According to PBEsol+D3, the (100) surface plane of ordered ZnS0.8Te0.2 (I-4) (17.4 Å slab) has an IP of 5.35 eV.
At the TASK level, a sheet of PtS2 (R-3m) (3 layers) shows an IP of 6.02 eV.
According to DFT (PBEsol), the (100) surface plane of FrNa2SbS4 (I-42m) (7.3 Å slab) has an IP of 5.92 eV.
At the v2-sregTM level, a (110)-oriented slab of BeSnSb2 (~11 Å thick, indexed on the ordered crystal's axes, outermost Sb replaced by P) shows an IP of 4.86 eV.
According to HISS, the (010) surface of Ca5As4P4 (C2/m) (12.1 Å film) has an IP of 4.27 eV.
At the rMGGAC level, a 2D slab of Bi2Se2Te (remark: doubtful) shows an IP of 5.81 eV.
At the HSE06 hybrid DFT level, the (001) surface plane of MoSn2O6 (P42/mnm) (19.4 Å slab) shows an IP of 4.61 eV.
According to MS0, the (100) surface of LaRh2B2N (I4/mmm) (3.9 Å film) has an IP of 3.96 eV.
At the PBEsol+D3(BJ) level, the (11-20) surface plane of CsSrBr3 (R3c) (12.5 Å slab) shows an IP of 6.33 eV.
According to HSEsol, the (100) surface plane of Cs4TeHI (I4mm) (8.5 Å slab) has an IP of 2.93 eV.
At the DFT (PBEsol) level, the (001) surface plane of KHgSe (C2/m) (7.2 Å slab) shows an IP of 3.33 eV.
According to HISS, the (110) surface plane of GaAlNP (Pmc21) (12.1 Å slab) has an IP of 6.02 eV.
At the HISS level, a sheet of WSTe (R3m) (1 layer) (remark: doubtful) shows an IP of 6.38 eV.
According to DFT-LDA, the (001) surface of Pb2O3 (P21/c) (3.6 Å film) has an IP of 5.92 eV.
At the r²SCAN+D4 level, the (11-20) surface plane of GaAl3BAs5 (R3m) (3.9 Å slab) shows an IP of 5.64 eV.
According to r2SCAN meta-GGA, neutral antisite Pd on the Cl sublattice (PdCl) in a sheet of PdCl2 (supercell of 36 atoms) (remark: doubtful) has an IP of 6.34 eV.
At the DFT (PBEsol) level, the (110) surface of Cs2LiFeCl6 (Fm-3m) (14.1 Å film) (remark: not the ground state) shows an IP of 6.15 eV.
According to r2SCAN meta-GGA, the (100) surface plane of Cs2GeF2Cl4 (I4/mmm) (3.5 Å slab) has an IP of 6.72 eV.
According to HISS, a 2D slab of PtS2Cl2 (C2/m) (1L) has an IP of 7.83 eV.
According to r²SCAN+rVV10, a 2D slab of PdTeO3 (P21/m) (1L) has an IP of 4.78 eV.
At the HSE06@PBE level, a sheet of gamma-InSe (R3m) (1 layer) shows an IP of 6.38 eV.
According to HSE06 hybrid DFT, the (010) surface of LiC2HO2 (P-1) (9.4 Å film) has an IP of 7.34 eV.
According to r²SCAN+D3(BJ), the (010) surface plane of IrAsTe (Pca21) (6.2 Å slab) has an IP of 5.29 eV.
According to HSE06 hybrid DFT, the (100) surface plane of ordered SrSe0.8Te0.2 (I4/m) (19.9 Å slab) has an IP of 4.95 eV.